Computed values

| Crystal | Case | Functional | Calculated maximum gap around the Fermi energy [eV] | Calculated highest occupied to lowest unoccupied eigenvalue gap [eV] |
|---|---|---|---|---|
| diantimony tritelluride | nanosheet | DFT-HSE06 | 1.083 | 1.083 |